{"formula": "Al3SiCP2N", "sg": "Pm", "xc": "DFT (PBEsol)", "hole mass (harmonic mean over directions) [m_e]": 0.402}
{"formula": "Pd4NiCuGa2", "sg": "P4/mmm, No. 123", "xc": "DFT (PBEsol)", "remark": "without LO-TO splitting", "highest zone-center phonon frequency [cm-1]": 240}
{"formula": "Sr2PbH8", "sg": "C2/m, No. 12", "xc": "DFT (PBEsol)", "mean electron effective mass [m_e]": 0.52}
{"formula": "BaSrNH", "sg": "P63mc", "case": "on the lattice of BaCaNH", "xc": "HSE06+BSE", "binding energy of the lowest direct exciton [eV]": 0.415}
{"formula": "TaTi5Fe4Cu2", "sg": "I4/mmm, No. 139", "xc": "DFT (r2SCAN)", "volume [Å³/atom]": 13}
{"formula": "Mo4GeC2P", "sg": "P-6m2", "xc": "PET-OMat-S (machine-learned potential)", "bulk modulus [GPa]": 209}
{"formula": "CoRuCrO4", "sg": "Imma, No. 74", "xc": "PBE+U", "formation energy [eV/atom]": -1.7}
{"formula": "VSe", "sg": "P63/mmc", "xc": "DFT (r2SCAN)", "remark": "not the ground state", "density of states within about 0.2 eV of the Fermi level [states/eV per atom]": 0.089, "spin polarisation near the Fermi level [%]": 35.99, "largest spin moment on one atom [μB]": 2.716}
{"formula": "TiRu6Ge6", "sg": "P6/mmm", "case": "on the lattice of TiCo6Ge6", "xc": "r2SCAN+rVV10", "density of states within about 0.4 eV of the Fermi level [states/eV per atom]": 0.688, "spin polarisation near the Fermi level [%]": -0.74, "largest spin moment on one atom [μB]": 0.771}
{"formula": "Co3Pd5", "sg": "P4/mmm, No. 123", "xc": "PET-OMat-S (machine-learned potential)", "lowest optical phonon at the zone centre (negative if imaginary) [cm⁻¹]": 61.58}
{"formula": "PdPb3P4", "sg": "I-42m, No. 121", "xc": "SevenNet-l3i5 (machine-learned potential)", "lowest optical phonon at the zone centre (negative if imaginary) [cm⁻¹]": 48.52}
{"formula": "Cr7Sn", "sg": "Pm-3, No. 200", "xc": "MACE-MPA-0 (machine-learned potential)", "longitudinal speed of sound in a polycrystal [km/s]": 6.077, "transverse speed of sound in a polycrystal [km/s]": 3.080, "elastic Debye temperature [K]": 441.8}
{"formula": "Cs2UO4", "sg": "I4/mmm, No. 139", "xc": "PBEsol+U", "mean electronic relative permittivity": 3.820, "long-wavelength refractive index (mean over directions)": 1.954, "birefringence (extraordinary less ordinary index)": -0.142}
{"formula": "C14H4O12", "sg": "P-1", "xc": "r2SCAN+D3(BJ)-ATM", "hole mass (harmonic mean over directions) [m_e]": 1.789}
{"formula": "TlVF8", "sg": "Amm2, No. 38", "case": "lattice parameters set to TlNbF8 values", "xc": "GW (G0W0 from r2SCAN)", "onset of strong absorption (10 per μm) [eV]": 5.666, "reflectance at 589 nm [%]": 6.732, "refractive index at 589 nm": 1.701, "extinction coefficient at 589 nm": 0.000, "refractive index at 193 nm": 2.355, "extinction coefficient at 193 nm": 0.856}
{"formula": "WCo4Pd4", "sg": "Cm", "xc": "DFT (PBEsol)", "net magnetic moment [μB/atom]": 0.6}
{"formula": "WCo4NiSi9", "sg": "R3m, No. 160", "case": "-1.2% strain applied along the [1-100] axis", "xc": "r2SCAN+rVV10", "density of states within about 0.4 eV of the Fermi level [states/eV per atom]": 0.308}
{"formula": "CdO", "sg": "Fm-3m", "xc": "DFT-LDA", "density of states within about 0.4 eV of the Fermi level [states/eV per atom]": 0.303}
{"formula": "UFe6Ge6", "sg": "P6/mmm, No. 191", "xc": "DFT (PBEsol)", "elastic constant C13 [GPa]": 83.90, "elastic constant C33 [GPa]": 339.7, "elastic constant C44 [GPa]": 52.29, "largest spin moment on one atom [μB]": 1.403, "Poisson's ratio (Hill average)": 0.314, "longitudinal speed of sound in a polycrystal [km/s]": 5.139}
{"formula": "Fe2PdNi5", "sg": "Pbam, No. 55", "xc": "DFT (PBEsol)", "density of states within about 0.4 eV of the Fermi level [states/eV per atom]": 0.882, "spin polarisation near the Fermi level [%]": -63.11, "largest spin moment on one atom [μB]": 2.919}
{"formula": "Y4SiO8", "sg": "C2/m", "case": "at 3 GPa", "xc": "DFT (r2SCAN)", "mean electron effective mass [m_e]": 0.58}
{"formula": "CrCoPt2", "sg": "P4/mmm, No. 123", "case": "+4.5% equibiaxial strain in (001)", "xc": "hybrid DFT (HSE06)", "theoretical band gap [eV]": 0.0}
{"formula": "Mo2Si3", "sg": "P-4c2, No. 116", "xc": "PET-OMat-S (machine-learned potential)", "formation energy [eV/atom]": -0.1}
{"formula": "C4H8N3O4As", "sg": "P1", "xc": "rVV10", "remark": "doubtful", "hole mass (harmonic mean over directions) [m_e]": 4.959}
{"formula": "SrMgAg2In2", "sg": "P-3m1, No. 164", "case": "+1% equibiaxial strain in (0001)", "xc": "DFT (r2SCAN)", "density of states within about 0.2 eV of the Fermi level [states/eV per atom]": 0.401, "mean in-plane stress, positive in tension [GPa]": 1.358}
{"formula": "Ba3Y4O9", "sg": "R3, No. 146", "case": "+1.2% equibiaxial strain in (0001)", "xc": "DFT (PBEsol)", "energy relative to the unstrained cell [meV/atom]": 3.294, "mean in-plane stress, positive in tension [GPa]": 2.813}
{"formula": "Ga3Al2P2Sb3", "sg": "I-4m2", "xc": "MACE-MPA-0 (machine-learned potential)", "formation energy [eV/atom]": -0.3}
{"formula": "CoPd4Zn", "sg": "P4/mmm, No. 123", "case": "pressurized to 3 GPa", "xc": "DFT-LDA", "density of states within about 0.2 eV of the Fermi level [states/eV per atom]": 0.744, "spin polarisation near the Fermi level [%]": -50.84, "largest spin moment on one atom [μB]": 1.982, "magnetocrystalline anisotropy (positive for an easy axis) [meV/atom]": -0.061, "magnetocrystalline anisotropy per volume (positive for an easy axis) [MJ/m³]": -0.752, "orbital moment of the most magnetic element [μB]": 0.075}
{"formula": "Ba2Mg2PBiO", "sg": "Cm, No. 8", "xc": "DFT (r2SCAN)", "formation energy [eV/atom]": -1.5}
{"formula": "Ir2Sn2SeS", "sg": "Pc, No. 7", "case": "+1.2% equibiaxial strain in (010)", "xc": "SevenNet-0 (machine-learned potential)", "volume [Å³/atom]": 20}
{"formula": "In4AlN4Sb", "sg": "Imm2, No. 44", "xc": "DFT (PBEsol)", "density [g/cm³]": 6.347, "mean distance to the nearest neighbour [Å]": 2.172, "lattice constant a [Å]": 3.368, "lattice constant b [Å]": 3.370, "lattice constant c [Å]": 30.61, "mean distance from the N site to its 4 nearest neighbours [Å]": 2.096}
{"formula": "CaZrSeO6", "sg": "P312, No. 149", "case": "lattice parameters set to CaZrTeO6 values", "xc": "DFT (r2SCAN)", "shear modulus (Hill average) [GPa]": 45.38, "Young's modulus (Hill average) [GPa]": 114.8, "elastic constant C11 [GPa]": 213.7, "elastic constant C12 [GPa]": 97.21, "elastic constant C13 [GPa]": 28.98}